DFT results

N on O's site in amorphous In-Ga oxide (In:Ga = 1:1) (at an O site originally bonded to Ga at 1.84 Å, Ga at 1.86 Å, In at 2.08 Å, Fermi level at the conduction band minimum, against ½N2 and ½O2) was studied in HISS (remark: a learned potential made the glass; not checked against measurements, and a related check on crystals missed; one site in one model), where its formation energy of the defect in the +1 charge state equals 5.71 eV and its formation energy of the defect in the -1 charge state equals 4.02 eV.

(O₂)_i in amorphous In–Ga–Zn–O (In:Ga:Zn = 3:1:1) (E_F = E_CBM, with respect to O₂(g), site bordering a void, geometry at charge 0: spin-triplet O₂, both O atoms without metal bonds) was studied in DD-PBE0 (remark: a learned potential made the glass; not checked against measurements, and a related check on crystals missed; without dispersion; one site in one model), where its formation energy of the defect in the 0 charge state equals 0.88 eV, its formation energy of the defect in the -1 charge state equals 0.73 eV and its formation energy of the defect in the -2 charge state equals 0.22 eV.

Within HSE06, V_O near the a-HfO₂/a-InGaZn₄O₇ interface (mixed Ga/Zn coordination (1 Ga, 3 Zn), 2.9 Å inside a-InGaZn₄O₇ from interface 2, E_F at the top of the a-InGaZn₄O₇ valence band, μ set by molecular O₂) (remark: one site in one model; not checked against measurements) is found to have a formation energy, charge state +1 of 0.90 eV and a formation energy, charge state 0 of 3.69 eV.

Within r2SCAN+rVV10//rev-vdW-DF2, Rh(C2H4)2Cp adsorbed on Al/Rh-terminated RhAl(110) (remark: the same calculation in rev-vdW-DF2 missed its lab check) is found to have a formation energy (against Rh(C2H4)2Cp(g)) of -0.95 eV and a formation energy (reference species: Rh(s), CH₄(g), H₂(g)) of 10.57 eV.

Within rev-vdW-DF2, Ru(cyclo[CCH₂CH₂CHCHCH₂CH₂CH])(CO)₃ on Ru(0001) (remark: this method missed its lab check; a ligand is bound by another atom than usual) is found to have a ΔE_form (ref. Ru(s), CH₄(g), H₂O(g), H₂(g)) of 10.03 eV.

Within DD-PBE0, the fluorine-on-oxygen substitutional defect in In₂O₃ (amorphous) (replacing O that was bonded to In at 2.15, 2.17, 2.20 and 2.33 Å, Fermi energy at the conduction band edge, with respect to ½F₂ and ½O₂) (remark: a learned potential made the glass; not checked against measurements; one site in one model) is found to have a formation energy of the defect in the +1 charge state of -0.87 eV.

Ir(CH2CHCH2)(CH2CHCH) adsorbed on Ir(211) was studied in rev-vdW-DF2 (remark: this method missed its lab check), where its formation energy (reference species: Ir(s), CH₄(g), H₂(g)) equals 3.38 eV.

Rh(cyclo[CCHCHCHCH])(CH₂CHCHCH₂) on Rh(111) was studied in optB88-vdW//rev-vdW-DF2 (remark: the same calculation in rev-vdW-DF2 missed its lab check), where its formation energy (reference species: Rh(s), CH₄(g), H₂(g)) equals 7.80 eV.

Within rev-vdW-DF2, Co(CO)* on Co/Si-terminated CoSi(100) with Si* preadsorbed at 13.7 nm⁻² (simulation cell of 1.17 nm² in the surface plane) (remark: this method missed its lab check on clean surfaces) is found to have a ΔE_form (ref. Co(s), CH₄(g), H₂O(g), H₂(g)) of 0.68 eV and a shift in adsorption energy vs. the clean surface (positive if weaker) of -1.02 eV.

Within r2SCAN+rVV10//rev-vdW-DF2, C2H5 adsorbed on Mo(321) (remark: the same calculation in rev-vdW-DF2 missed its lab check) is found to have an energy of formation from CH₄(g) and H₂(g) of 0.13 eV.

Within HSE06, H_i in a-InGaZnO₄ (quench rate 3 K/ps) (mean over sites, E_F = E_CBM, vs. ½H₂) (remark: a learned potential made the glass; not checked against measurements) is found to have a formation energy of the defect in the +1 charge state of -0.69 eV and an E_f (q = -1, hydride only at q = -1) of 1.18 eV.

interstitial Cl in amorphous In-Zn-O with an In/Zn atomic ratio of 5/1 (where at charge -1 it settles as chloride, Cl forming 2.55 Å and 2.89 Å bonds to In, Fermi level at the bottom of the conduction band, ½Cl₂ as the reference state) was studied in DD-PBE0 (remark: a learned potential made the glass; not checked against measurements; one site in one model), where its formation energy of the defect in the -1 charge state equals -0.86 eV.

Within RPBE//rev-vdW-DF2, CH3CH2CHC adsorbed on Al-terminated θ-CuAl2(001) (remark: the same calculation in rev-vdW-DF2 missed its lab check) is found to have an energy of formation from CH₄(g) and H₂(g) of 4.31 eV.

Within optB88-vdW//rev-vdW-DF2, Ta(N(CH3)2)3(NH3) adsorbed on N-terminated ε-TaN(10-11) (remark: the same calculation in rev-vdW-DF2 missed its lab check) is found to have a ΔE_form (ref. Ta(s), CH₄(g), NH₃(g), H₂(g)) of 0.57 eV.

Co(CO)₂(NO)* on Al/Co-terminated CoAl(110) was studied in RPBE//rev-vdW-DF2 (remark: the same calculation in rev-vdW-DF2 missed its lab check), where its formation energy relative to Co(s), CH₄(g), H₂O(g), NH₃(g) and H₂(g) equals 4.97 eV.

CHOH* on N/Ti-terminated TiN(100) was studied in r2SCAN+rVV10//rev-vdW-DF2 (remark: the same calculation in rev-vdW-DF2 missed its lab check), where its E_f [CH₄(g)/H₂O(g)/H₂(g) reference] equals 2.18 eV.

Within HISS, (N₂)_i in amorphous In–Ga–Zn–O (In:Ga:Zn = 2:3:1) (site beside a cavity, molecular N₂ when q = 0, no metal–N bond at either end, n-type limit with E_F at the CBM, vs. N₂ gas) (remark: a learned potential made the glass; not checked against measurements; without dispersion; one site in one model) is found to have a formation energy of the defect in the 0 charge state of 0.17 eV.

Within optB88-vdW//rev-vdW-DF2, adsorbed SiF₂CH₃ on Si-terminated CoSi₂(111) (remark: the same calculation in rev-vdW-DF2 missed its lab check) is found to have a ΔE_form (ref. CH₄(g), SiH₄(g), HF(g), H₂(g)) of -3.29 eV.

Ir(CH3C(O)CHC(CH2)O)(acac) adsorbed on Si-terminated IrSi(011) (axes b < a < c) (acac: acetylacetonate) was studied in rev-vdW-DF2 (remark: this method missed its lab check), where its ΔE_form (ref. Ir(s), CH₄(g), H₂O(g), H₂(g)) equals 8.78 eV.

Ti(C6H6) adsorbed on Si-terminated C49-TiSi2(021) (axes a < c < b) was studied in RPBE//rev-vdW-DF2 (remark: the same calculation in rev-vdW-DF2 missed its lab check), where its formation energy (reference species: Ti(s), CH₄(g), H₂(g)) equals 5.41 eV.

interstitial O in a non-crystalline In-Ga-Zn mixed oxide (In:Ga:Zn = 1:1:4 by moles of metal) (at a site where it rests at charge 0 as a peroxide ion, with O bonded to Zn at 2.03 Å, Zn at 2.10 Å, Zn at 2.11 Å, and O bonded to Zn at 1.96 Å, In at 2.26 Å, Fermi level at the conduction band minimum, against ½O2) was studied in HISS (remark: a learned potential made the glass; not checked against measurements, and a related check on crystals missed; one site in one model), where its formation energy of the defect in the 0 charge state equals 0.58 eV and its formation energy of the defect in the -2 charge state equals -1.69 eV.

Within HSE06, the F dopant at the O site of amorphous In-Zn-O with cation ratio In:Zn = 1:2 (site mean, E_F set to the CBM, μ values = ½E(F₂) and ½E(O₂)) (remark: a learned potential made the glass; not checked against measurements; the sites that gave a value needn't be typical; some sites trap no further electrons; some of its traps are shallow in r2SCAN, and may ionise in a larger cell) is found to have a formation energy of the defect in the -1 charge state of 0.66 eV.

CH₂CHCHCCHCH/Cu(111) was studied in optB88-vdW//rev-vdW-DF2 (remark: the same calculation in rev-vdW-DF2 missed its lab check), where its energy of formation from CH₄(g) and H₂(g) equals 7.61 eV.

Within r2SCAN+rVV10//rev-vdW-DF2, ring fragment cyclo[C(CH₂CH₃)(Si)CHCHCHCH] adsorbed on the Si-terminated NiSi₂(111) facet (remark: the same calculation in rev-vdW-DF2 missed its lab check) is found to have an E_f [CH₄(g)/SiH₄(g)/H₂(g) reference] of 7.17 eV.

Al(acac) adsorbed on Al-terminated RuAl(100) (acac: acetylacetonate) was studied in optB88-vdW//rev-vdW-DF2 (remark: the same calculation in rev-vdW-DF2 missed its lab check), where its ΔE_form (ref. Al(s), CH₄(g), H₂O(g), H₂(g)) equals 2.17 eV.

SiHBr/W(110) was studied in rev-vdW-DF2 (remark: this method missed its lab check), where its E_f [SiH₄(g)/HBr(g)/H₂(g) reference] equals -2.87 eV.

Within r2SCAN, interstitial H near the interface of SiO2 on Si(110) (5.2 Å into the amorphous SiO2 from interface 2, bonded to 1 O at charge +1, bonded to 1 Si at charge -1, Fermi level at the VBM of Si, against H2 molecules) (remark: one site in one model; its depth differs with its charge; not checked against measurements) is found to have a formation energy, charge state +1 of 0.74 eV and a formation energy, charge state -1 of 2.64 eV.

V_O near the a-HfO₂/a-InGa₃Zn₂O₈ interface (at a depth of 5.8 Å in amorphous HfO₂ from interface 1, 4-fold coordinated by Hf, E_F = E_VBM of a-InGa₃Zn₂O₈, relative to molecular O₂) was studied in r2SCAN (remark: one site in one model; not converged with the cell's size; a lower structure may be missing; not checked against measurements), where its formation energy, charge state +2 equals -1.22 eV.

Within r2SCAN, F on O's site in amorphous In-Ga-Zn oxide (In:Ga:Zn = 1:4:1) (at an O site originally bonded to Ga at 1.81 Å, Ga at 1.91 Å, In at 2.12 Å, Fermi level at the conduction band minimum, against ½F2 and ½O2) (remark: a learned potential made the glass; not checked against measurements; one site in one model; in a larger cell the conduction band may take its electrons) is found to have a formation energy of the defect in the -1 charge state of 0.94 eV.

Within r2SCAN, a missing O atom near the interface of SiO₂ with 4H-SiC(11̄00) (2.6 Å into the amorphous SiO2 from interface 2, at a site bonded to 2 Si, Fermi level at the VBM of 4H-SiC, against O2 molecules) (remark: one site in one model; not checked against measurements) is found to have a formation energy, charge state +2 of 6.04 eV, a formation energy, charge state +1 of 5.99 eV and a formation energy, charge state 0 of 5.46 eV.

Within HSE06, N on O's site in amorphous In-Zn oxide (In:Zn = 1:1) (at an O site originally bonded to Zn at 1.92 Å, Zn at 1.96 Å, Zn at 2.04 Å, In at 2.21 Å, Fermi level at the conduction band minimum, against ½N2 and ½O2) (remark: a learned potential made the glass; not checked against measurements, and a related check on crystals missed; one site in one model) is found to have a formation energy of the defect in the -1 charge state of 4.31 eV.

interstitial O in amorphous In-Ga oxide (In:Ga = 2:1) (at a site where it rests at charge 0 as a peroxide ion, with O bonded to Ga at 1.88 Å, In at 2.39 Å, and O bonded to Ga at 1.90 Å, In at 2.23 Å, Fermi level at the conduction band minimum, against ½O2) was studied in DD-PBE0 (remark: a learned potential made the glass; not checked against measurements, and a related check on crystals missed; one site in one model), where its formation energy of the defect in the 0 charge state equals 0.86 eV and its formation energy of the defect in the -2 charge state equals -1.34 eV.